{"formula": "Na3BiO4", "sg": "Cmmm, No. 65", "case": "substitutional N on the O site (N_O) (6-fold site), under -0.8% of biaxial strain in the (001) plane (on the ordered crystal's own axes), 6.25% N", "xc": "PBE", "net spin magnetisation per cell [μB]": 1, "largest atomic spin magnetic moment [μB]": 0.531}
{"formula": "GeBi2Sb2Te7", "sg": "P-3m1, No. 164", "case": "neutral Te on the Sb site (Te_Sb), 36-atom cell", "xc": "LDA", "remark": "doubtful", "net spin magnetisation per cell [μB]": 0.443, "largest atomic spin magnetic moment [μB]": 0.099}
{"formula": "ZnCr2S4", "sg": "I4_1/amd, No. 141", "case": "substitutional In on the Zn site (In_Zn), 1 in 4", "xc": "PBE", "remark": "doubtful: the moment doesn't fit the electron count, so bands are partly filled on this k-mesh", "net spin magnetisation per cell [μB]": 23.11, "largest atomic spin magnetic moment [μB]": 2.837}
{"formula": "ScGa2AlN4", "sg": "P-42m, No. 111", "case": "neutral Al vacancy (V_Al), 32-atom cell", "xc": "PBE", "net spin magnetisation per cell [μB]": 3, "largest atomic spin magnetic moment [μB]": 0.414}
{"formula": "InGaPAs", "sg": "P3m1, No. 156", "case": "substitutional Si on the As site (Si_As) (next to 1 Ga and 3 In), 1 in 8", "xc": "PBEsol", "remark": "doubtful: the moment doesn't fit the electron count, so bands are partly filled on this k-mesh", "net spin magnetisation per cell [μB]": 0.557, "largest atomic spin magnetic moment [μB]": 0.072}
{"formula": "CrCl3", "sg": "P3_212, No. 153", "case": "neutral Cl vacancy (V_Cl) (site 2 of 3), 24-atom cell", "xc": "rev-vdW-DF2", "net spin magnetisation per cell [μB]": 19, "largest atomic spin magnetic moment [μB]": 3.188}
{"formula": "Ga2NP", "sg": "P3m1, No. 156", "case": "neutral P vacancy (V_P) (site 1 of 3), 36-atom cell", "xc": "PBE", "remark": "doubtful: the moment doesn't fit the electron count, so bands are partly filled on this k-mesh", "net spin magnetisation per cell [μB]": 0.875, "largest atomic spin magnetic moment [μB]": 0.067}
{"formula": "chalcopyrite ZnSnP2", "sg": "I-42d", "case": "neutral P vacancy, 32-atom cell", "xc": "optB88-vdW", "remark": "doubtful: the moment doesn't fit the electron count, so bands are partly filled on this k-mesh", "net spin magnetisation per cell [μB]": 0.776, "largest atomic spin magnetic moment [μB]": 0.113}
{"formula": "Ga2S2Te", "sg": "I4_1md, No. 109", "case": "substitutional Zn on the Ga site (Zn_Ga), 25% Zn", "xc": "PBEsol+D3(BJ)", "remark": "doubtful: the moment doesn't fit the electron count, so bands are partly filled on this k-mesh", "net spin magnetisation per cell [μB]": 0.808, "largest atomic spin magnetic moment [μB]": 0.374}
{"formula": "LaSc2BiO6", "sg": "R3", "case": "Zr substituting for Sc (site 2 of 2), 12.5% Zr", "xc": "revPBE", "net spin magnetisation per cell [μB]": 1, "largest atomic spin magnetic moment [μB]": 0.524}
{"formula": "ordered GaTe0.25Se0.75", "sg": "P3m1, No. 156", "case": "substitutional Bi on the Te site (Bi_Te), 1 in 4", "xc": "PBE+D3(BJ)", "remark": "doubtful: the moment doesn't fit the electron count, so bands are partly filled on this k-mesh", "net spin magnetisation per cell [μB]": 0.556, "largest atomic spin magnetic moment [μB]": 0.101}
{"formula": "Ge3N4", "sg": "I-43d, No. 220", "case": "substitutional Sb on the Ge site (Sb_Ge), 1 in 12", "xc": "PBE", "remark": "doubtful", "net spin magnetisation per cell [μB]": 0.453, "largest atomic spin magnetic moment [μB]": 0.079}
{"formula": "Li2KAgF4", "sg": "I-4, No. 82", "case": "substitutional Hg on the K site (Hg_K), 1 in 4", "xc": "WC", "remark": "doubtful", "net spin magnetisation per cell [μB]": 0.480, "largest atomic spin magnetic moment [μB]": 0.148}
{"formula": "Li6NiCl8", "sg": "Fm-3m, No. 225", "case": "substitutional Zn on the Li site (Zn_Li), 8.33% Zn", "xc": "PBE", "net spin magnetisation per cell [μB]": 3, "largest atomic spin magnetic moment [μB]": 1.246}
{"formula": "Sr2HfTiO6", "sg": "I4/m, No. 87", "case": "substitutional N on the O site (N_O) (6-fold site), 8.33% N", "xc": "LDA", "net spin magnetisation per cell [μB]": 1, "largest atomic spin magnetic moment [μB]": 0.236}
{"formula": "GaAl2P3", "sg": "P3m1, No. 156", "case": "substitutional Ge on the Ga site (Ge_Ga), 25% Ge", "xc": "r²SCAN", "remark": "doubtful", "net spin magnetisation per cell [μB]": 0.444, "largest atomic spin magnetic moment [μB]": 0.068}
{"formula": "Sc4GaAl3N8", "sg": "Pm, No. 6", "case": "neutral N vacancy (V_N) (next to 2 Ga and 4 Sc), 32-atom cell", "xc": "r²SCAN", "remark": "doubtful: the moment doesn't fit the electron count, so bands are partly filled on this k-mesh", "net spin magnetisation per cell [μB]": 0.720, "largest atomic spin magnetic moment [μB]": 0.096}
{"formula": "ordered In0.5Al0.5N", "sg": "P3m1, No. 156", "case": "substitutional C on the N site (C_N) (site 5 of 6), 16.7% C", "xc": "PBEsol", "remark": "doubtful", "net spin magnetisation per cell [μB]": 0.210, "largest atomic spin magnetic moment [μB]": 0.120}
{"formula": "ordered Si0.5Ge2.5N4", "sg": "Pm, No. 6", "case": "substitutional C on the N site (C_N) (site 1 of 8), 1 in 16", "xc": "r2SCAN+rVV10", "net spin magnetisation per cell [μB]": 1, "largest atomic spin magnetic moment [μB]": 0.411}
{"formula": "Y2Sc2InN5", "sg": "I4/mmm, No. 139", "case": "substitutional C on the N site (C_N) (next to 1 In, 4 Sc and 1 Y), 10% C", "xc": "PBE", "remark": "doubtful: the moment doesn't fit the electron count, so bands are partly filled on this k-mesh", "net spin magnetisation per cell [μB]": 0.756, "largest atomic spin magnetic moment [μB]": 0.317}
{"formula": "CuFeTi2O6", "sg": "R3", "case": "neutral Ti vacancy (site 1 of 2), 40-atom cell", "xc": "r²SCAN", "remark": "doubtful", "net spin magnetisation per cell [μB]": 24}
{"formula": "InGa5As6", "sg": "P3m1", "case": "Ge substituting for Ga (site 2 of 5), 1 in 20", "xc": "PBE", "remark": "doubtful", "net spin magnetisation per cell [μB]": 0.333, "largest atomic spin magnetic moment [μB]": 0.033}
{"formula": "InGa2Al3As6", "sg": "Pm, No. 6", "case": "substitutional Pb on the Ga site (Pb_Ga) (site 1 of 2), 1 in 4", "xc": "vdW-DF-cx", "remark": "doubtful", "net spin magnetisation per cell [μB]": 0.000, "largest atomic spin magnetic moment [μB]": 0.000}
{"formula": "Na5ReO6", "sg": "C2/m, No. 12", "case": "neutral O vacancy (V_O) (site 2 of 2), 36-atom cell", "xc": "PBE", "net spin magnetisation per cell [μB]": 1.999, "largest atomic spin magnetic moment [μB]": 0.759}
{"formula": "ordered W0.5Mo0.5O3", "sg": "P4mm, No. 99", "case": "neutral W vacancy (V_W), 32-atom cell", "xc": "r²SCAN", "net spin magnetisation per cell [μB]": 6.001, "largest atomic spin magnetic moment [μB]": 1.737}
{"formula": "Au2S", "sg": "Pn-3m, No. 224", "case": "substitutional Bi on the S site (Bi_S), 1 in 8", "xc": "LDA", "remark": "doubtful: the moment doesn't fit the electron count, so bands are partly filled on this k-mesh", "net spin magnetisation per cell [μB]": 0.781, "largest atomic spin magnetic moment [μB]": 0.203}
{"formula": "orthorhombic perovskite BaTiO3", "case": "substitutional Fe on the Ti site (Fe_Ti), under +0.5% of biaxial strain in the (001) plane, 1 in 6", "xc": "PBE", "net spin magnetisation per cell [μB]": 3.999, "largest atomic spin magnetic moment [μB]": 3.052}
{"formula": "SrMgSe2", "sg": "R-3m, No. 166", "case": "substitutional Ag on the Sr site (Ag_Sr), under -1.5% of biaxial strain in the (0001) plane ({111} on the underlying cubic axes), 1 in 7", "xc": "PBEsol", "remark": "doubtful", "net spin magnetisation per cell [μB]": 0.189, "largest atomic spin magnetic moment [μB]": 0.029}
{"formula": "Ni3Cu3Sn2", "sg": "P-6m2, No. 187", "case": "substitutional Co on the Cu site (Co_Cu), 16.7% Co", "xc": "PBEsol", "remark": "doubtful", "net spin magnetisation per cell [μB]": 0.447, "largest atomic spin magnetic moment [μB]": 0.424}
{"formula": "Y3Sc2Al2N7", "sg": "R3m", "case": "O substituting for N (site 2 of 7), 1 in 21", "xc": "HSE06", "remark": "doubtful", "net spin magnetisation per cell [μB]": 0.500, "largest atomic spin magnetic moment [μB]": 0.053}
{"formula": "ordered Bi2S1.5Te1.5", "case": "substitutional As on the S site (As_S) (3-fold site) in a sheet, 1 in 6", "xc": "LAK", "remark": "doubtful: the moment doesn't fit the electron count, so bands are partly filled on this k-mesh", "net spin magnetisation per cell [μB]": 0.778, "largest atomic spin magnetic moment [μB]": 0.082}
{"formula": "AlGaNP", "sg": "R3m, No. 160", "case": "neutral P vacancy (V_P), 28-atom cell", "xc": "PBE+D3(BJ)", "remark": "doubtful", "net spin magnetisation per cell [μB]": 0.926}